Computed values

formula  case  functional  remark  quadrupole interaction constant C_Q of the ⁷¹Ga nucleus [MHz]  quadrupolar asymmetry
reduced-density amorphous InGaZnO4 (ρ = 4.75 g cm⁻³)  Ga atom (bonded to 4 O; 1.93 Å from the defect) at an O vacancy holding one H (charge +1; as H on metal; the missing O was bonded to 2 In and 1 Ga; nearest metals Ga at 1.9 Å, In at 2.4 Å, In at 2.9 Å, Zn at 3.3 Å and Zn at 4.0 Å)  r2SCAN meta-GGA  such values missed their lab check; a learned potential made the glass  20.5  0.36
am-Ga2O3  Ga atom (bonded to 4 O; to 5 O without the defect; 2.38 Å from the defect) at an O vacancy holding two H (charge +2; as one H on metal and a hydroxyl; the missing O was bonded to 3 Ga; nearest metals Ga at 1.8 Å, Ga at 1.9 Å, Ga at 2.4 Å, Ga at 3.1 Å and Ga at 3.5 Å)  r2SCAN meta-GGA  such values missed their lab check; a learned potential made the glass  53.9  0.23